compound, space group, system, theory, remark, result
D03 LaMg3, -, r2SCAN-relaxed structure, PBEsol + Boltzmann transport with a constant mean free path, the same calculation in r2SCAN missed its lab check, low-field Hall coefficient R_0 at T = 295 K -1.95 ×10⁻¹⁰ m³/C
B2 HfOs, -, r2SCAN-relaxed structure, r2SCAN + Boltzmann transport with a constant mean free path, this method missed its lab check, low-field Hall coefficient R_0 at T = 295 K 5.66 ×10⁻¹⁰ m³/C
Rb2LaNb2O7, Cmcm, "r2SCAN structure, axes c < b < a", LAK + Boltzmann transport with a constant relaxation time, "the same calculation in r2SCAN missed its lab check on Hall coefficients for a constant mean free path; the mean Hall coefficient's sign depends on the scattering that is assumed; may not be converged; so anisotropic that a polycrystal's value can lie far from the mean; numerically unsure, as it hardly conducts in one direction", low-field ordinary Hall constant at 295 K for a field applied along the a direction (positive if hole-like) -11.3 ×10⁻¹⁰ m³/C; ordinary low-field Hall coefficient R_H for B ∥ b at 295 K (negative for electrons) 11.0 ×10⁻¹⁰ m³/C; ordinary weak-field Hall coefficient at 295 K with the field along the c axis (negative for electron-like carriers) 5.63 ×10⁻¹⁰ m³/C; directionally averaged low-field Hall coefficient R_0 at T = 295 K 1.78 ×10⁻¹⁰ m³/C
L12 TiIr3, Pm-3m, -, RPBE + Boltzmann transport with electron-phonon scattering, the same calculation in r2SCAN missed its lab check on Hall coefficients for a constant mean free path, low-field Hall coefficient R_0 at T = 295 K 3.25 ×10⁻¹⁰ m³/C; Hall mobility limited by electron-phonon scattering at T = 295 K 24 cm2/V·s
Al2LiPt, Fm-3m, r2SCAN-relaxed structure, HSE06 + Boltzmann transport with a constant relaxation time, the same calculation in r2SCAN missed its lab check on Hall coefficients for a constant mean free path, low-field Hall coefficient R_0 at T = 295 K 1.76 ×10⁻¹⁰ m³/C
InPbRh3S2, R-3m, r2SCAN-relaxed structure, r2SCAN + Boltzmann transport with a constant mean free path, "this method missed its lab check; a component's sign depends on the scattering that is assumed; the bands' parts of the mean Hall coefficient nearly cancel, so unequal scattering could change even its sign; so anisotropic that a polycrystal's value can lie far from the mean", low-field ordinary Hall constant at 295 K for a field applied along the a direction (positive if hole-like) 22.2 ×10⁻¹⁰ m³/C; ordinary weak-field Hall coefficient at 295 K with the field along the c axis (negative for electron-like carriers) -16.4 ×10⁻¹⁰ m³/C; directionally averaged low-field Hall coefficient R_0 at T = 295 K 9.35 ×10⁻¹⁰ m³/C
Nb5OPt3, P63/mcm, r2SCAN-relaxed structure, PBEsol + Boltzmann transport with a constant mean free path, the same calculation in r2SCAN missed its lab check; the mean Hall coefficient's sign depends on the scattering that is assumed; may not be converged; so anisotropic that a polycrystal's value can lie far from the mean, low-field ordinary Hall constant at 295 K for a field applied along the a direction (positive if hole-like) 3.40 ×10⁻¹⁰ m³/C; ordinary weak-field Hall coefficient at 295 K with the field along the c axis (negative for electron-like carriers) 11.5 ×10⁻¹⁰ m³/C; directionally averaged low-field Hall coefficient R_0 at T = 295 K 6.12 ×10⁻¹⁰ m³/C
TiOsGe, Ima2, "r2SCAN structure, axes c < a < b", r2SCAN + Boltzmann transport with a constant mean free path, "this method missed its lab check; the mean Hall coefficient's sign depends on the scattering that is assumed; the bands' parts of the mean Hall coefficient nearly cancel, so unequal scattering could change even its sign; so anisotropic that a polycrystal's value can lie far from the mean", low-field ordinary Hall constant at 295 K for a field applied along the a direction (positive if hole-like) -1.88 ×10⁻¹⁰ m³/C; ordinary low-field Hall coefficient R_H for B ∥ b at 295 K (negative for electrons) 12.2 ×10⁻¹⁰ m³/C; ordinary weak-field Hall coefficient at 295 K with the field along the c axis (negative for electron-like carriers) -8.63 ×10⁻¹⁰ m³/C; directionally averaged low-field Hall coefficient R_0 at T = 295 K 0.572 ×10⁻¹⁰ m³/C
GaNi2Ta, Fm-3m, r2SCAN-relaxed structure, r2SCAN + Boltzmann transport with a constant mean free path, this method missed its lab check; the lattice has imaginary phonons at 295 K in one or more functionals, low-field Hall coefficient R_0 at T = 295 K 2.87 ×10⁻¹⁰ m³/C
Lu3SnC, Pm-3m, r2SCAN structure, PBEsol + Boltzmann transport with a constant mean free path, the same calculation in r2SCAN missed its lab check, low-field Hall coefficient R_0 at T = 295 K -6.79 ×10⁻¹⁰ m³/C
Hf4NiP, P4/mcc, r2SCAN-relaxed structure, LAK + Boltzmann transport with a constant mean free path, the same calculation in r2SCAN missed its lab check; a component's sign depends on the scattering that is assumed, low-field ordinary Hall constant at 295 K for a field applied along the a direction (positive if hole-like) -1.00 ×10⁻¹⁰ m³/C; ordinary weak-field Hall coefficient at 295 K with the field along the c axis (negative for electron-like carriers) -7.68 ×10⁻¹⁰ m³/C; directionally averaged low-field Hall coefficient R_0 at T = 295 K -3.23 ×10⁻¹⁰ m³/C
BiK2Sn, Pbcm, "r2SCAN-relaxed structure, c < a < b", HSE06 + Boltzmann transport with a constant relaxation time, "the same calculation in r2SCAN missed its lab check on Hall coefficients for a constant mean free path; without dispersion, so weakly bound layers or chains may lie too far apart; this method found a gap on its coarse mesh, which may be false; a component's sign depends on the scattering that is assumed; so anisotropic that a polycrystal's value can lie far from the mean; numerically unsure, as it hardly conducts in one direction", low-field ordinary Hall constant at 295 K for a field applied along the a direction (positive if hole-like) -18.2 ×10⁻¹⁰ m³/C; ordinary low-field Hall coefficient R_H for B ∥ b at 295 K (negative for electrons) 22.8 ×10⁻¹⁰ m³/C; ordinary weak-field Hall coefficient at 295 K with the field along the c axis (negative for electron-like carriers) -300 ×10⁻¹⁰ m³/C; directionally averaged low-field Hall coefficient R_0 at T = 295 K -98.4 ×10⁻¹⁰ m³/C
Pd5AlI2, I4/mmm, r2SCAN structure, PBEsol + Boltzmann transport with a constant mean free path, "the same calculation in r2SCAN missed its lab check; without dispersion, so weakly bound layers or chains may lie too far apart; so anisotropic that a polycrystal's value can lie far from the mean", low-field ordinary Hall constant at 295 K for a field applied along the a direction (positive if hole-like) -5.26 ×10⁻¹⁰ m³/C; ordinary weak-field Hall coefficient at 295 K with the field along the c axis (negative for electron-like carriers) -3.30 ×10⁻¹⁰ m³/C; directionally averaged low-field Hall coefficient R_0 at T = 295 K -4.60 ×10⁻¹⁰ m³/C
Ca3Al2Si2, Immm, "r2SCAN structure, axes a < b < c", LAK + Boltzmann transport with a constant relaxation time, the same calculation in r2SCAN missed its lab check on Hall coefficients for a constant mean free path; a component's sign depends on the scattering that is assumed; so anisotropic that a polycrystal's value can lie far from the mean, low-field ordinary Hall constant at 295 K for a field applied along the a direction (positive if hole-like) 3.84 ×10⁻¹⁰ m³/C; ordinary low-field Hall coefficient R_H for B ∥ b at 295 K (negative for electrons) -0.329 ×10⁻¹⁰ m³/C; ordinary weak-field Hall coefficient at 295 K with the field along the c axis (negative for electron-like carriers) 4.49 ×10⁻¹⁰ m³/C; directionally averaged low-field Hall coefficient R_0 at T = 295 K 2.67 ×10⁻¹⁰ m³/C
In2PtSr, Cmcm, "crystal structure from r2SCAN, cell edges a, c, b in order of increasing length", r2SCAN + Boltzmann transport with a constant mean free path, this method missed its lab check, low-field ordinary Hall constant at 295 K for a field applied along the a direction (positive if hole-like) -5.58 ×10⁻¹⁰ m³/C; ordinary low-field Hall coefficient R_H for B ∥ b at 295 K (negative for electrons) 2.04 ×10⁻¹⁰ m³/C; ordinary weak-field Hall coefficient at 295 K with the field along the c axis (negative for electron-like carriers) -2.36 ×10⁻¹⁰ m³/C; directionally averaged low-field Hall coefficient R_0 at T = 295 K -1.97 ×10⁻¹⁰ m³/C
Bi3Rh, Pnma, "r2SCAN cell and atomic positions, with c > a > b", PBEsol + Boltzmann transport with a constant mean free path, "the same calculation in r2SCAN missed its lab check; without dispersion, so weakly bound layers or chains may lie too far apart; the mean Hall coefficient's sign depends on the scattering that is assumed; so anisotropic that a polycrystal's value can lie far from the mean", low-field ordinary Hall constant at 295 K for a field applied along the a direction (positive if hole-like) 1.36 ×10⁻¹⁰ m³/C; ordinary low-field Hall coefficient R_H for B ∥ b at 295 K (negative for electrons) 1.48 ×10⁻¹⁰ m³/C; ordinary weak-field Hall coefficient at 295 K with the field along the c axis (negative for electron-like carriers) 4.78 ×10⁻¹⁰ m³/C; directionally averaged low-field Hall coefficient R_0 at T = 295 K 2.54 ×10⁻¹⁰ m³/C
La2PbZn5, Cmcm, "crystal structure from r2SCAN, cell edges a, c, b in order of increasing length", LAK + Boltzmann transport with a constant mean free path, the same calculation in r2SCAN missed its lab check; a component's sign depends on the scattering that is assumed; so anisotropic that a polycrystal's value can lie far from the mean, low-field ordinary Hall constant at 295 K for a field applied along the a direction (positive if hole-like) -5.86 ×10⁻¹⁰ m³/C; ordinary low-field Hall coefficient R_H for B ∥ b at 295 K (negative for electrons) 0.767 ×10⁻¹⁰ m³/C; ordinary weak-field Hall coefficient at 295 K with the field along the c axis (negative for electron-like carriers) -0.965 ×10⁻¹⁰ m³/C; directionally averaged low-field Hall coefficient R_0 at T = 295 K -2.02 ×10⁻¹⁰ m³/C
L12 NbRh3, -, -, r2SCAN + Boltzmann transport with electron-phonon scattering, this method missed its lab check on Hall coefficients for a constant mean free path, low-field Hall coefficient R_0 at T = 295 K 3.82 ×10⁻¹⁰ m³/C; Hall mobility limited by electron-phonon scattering at T = 295 K 45 cm2/V·s
spinel Co2CuS4, -, r2SCAN-relaxed structure, r2SCAN + Boltzmann transport with a constant mean free path, this method missed its lab check, low-field Hall coefficient R_0 at T = 295 K 4.92 ×10⁻¹⁰ m³/C
Ge3PtSr, I4mm, r2SCAN-relaxed structure, r2SCAN + Boltzmann transport with a constant relaxation time, this method missed its lab check on Hall coefficients for a constant mean free path, low-field ordinary Hall constant at 295 K for a field applied along the a direction (positive if hole-like) 2.48 ×10⁻¹⁰ m³/C; ordinary weak-field Hall coefficient at 295 K with the field along the c axis (negative for electron-like carriers) 5.13 ×10⁻¹⁰ m³/C; directionally averaged low-field Hall coefficient R_0 at T = 295 K 3.36 ×10⁻¹⁰ m³/C
AlAu, P21/m, "r2SCAN cell and atomic positions, with c > a > b", HSE06 + Boltzmann transport with a constant relaxation time, the same calculation in r2SCAN missed its lab check on Hall coefficients for a constant mean free path; a component's sign depends on the scattering that is assumed; so anisotropic that a polycrystal's value can lie far from the mean, directionally averaged low-field Hall coefficient R_0 at T = 295 K -0.093 ×10⁻¹⁰ m³/C
Re3P4, C2/m, "r2SCAN structure, axes b < c < a", r2SCAN + Boltzmann transport with a constant mean free path, "this method missed its lab check; the mean Hall coefficient's sign depends on the scattering that is assumed; the bands' parts of the mean Hall coefficient nearly cancel, so unequal scattering could change even its sign; so anisotropic that a polycrystal's value can lie far from the mean", directionally averaged low-field Hall coefficient R_0 at T = 295 K -0.874 ×10⁻¹⁰ m³/C
B2Mo3, P4/mbm, r2SCAN-relaxed structure, LAK + Boltzmann transport with a constant mean free path, the same calculation in r2SCAN missed its lab check, low-field ordinary Hall constant at 295 K for a field applied along the a direction (positive if hole-like) -1.16 ×10⁻¹⁰ m³/C; ordinary weak-field Hall coefficient at 295 K with the field along the c axis (negative for electron-like carriers) -0.947 ×10⁻¹⁰ m³/C; directionally averaged low-field Hall coefficient R_0 at T = 295 K -1.09 ×10⁻¹⁰ m³/C
InP3, R-3m, r2SCAN-relaxed structure, r2SCAN + SOC + Boltzmann transport with a constant relaxation time, the same calculation in r2SCAN missed its lab check on Hall coefficients for a constant mean free path; the mean Hall coefficient's sign depends on the scattering that is assumed, low-field ordinary Hall constant at 295 K for a field applied along the a direction (positive if hole-like) -72.3 ×10⁻¹⁰ m³/C; ordinary weak-field Hall coefficient at 295 K with the field along the c axis (negative for electron-like carriers) -66.1 ×10⁻¹⁰ m³/C; directionally averaged low-field Hall coefficient R_0 at T = 295 K -70.2 ×10⁻¹⁰ m³/C